First-principles data

With PBEsol on rescaled r2SCAN geometries, we obtain for a free-standing 0.67 nm thick (100) film of NbP (I41md) (4 atomic layers, with 2.6 N atoms/nm² adsorbed in an ordered layer on the top face) (remark: not checked against measurements) an energy of adsorption per nitrogen atom from 1/2 N2, negative when bound, neglecting zero-point vibrations of -1.59 eV. Calculations on a substrate-free layer, 1.28 nm thick, parallel to the (100) plane of NiSi (Pnma) (20 atomic layers, both faces Si-terminated and cut 0.87 Å above the next Ni layer, with 5.4 N atoms/nm² adsorbed in an ordered layer on the top face) with DFT-r2SCAN (remark: not checked against measurements; partly reconstructed from the ideal cut; magnetic here, unlike the bulk, perhaps spuriously) yield an energy of adsorption per nitrogen atom from 1/2 N2, negative when bound, neglecting zero-point vibrations of -0.32 eV.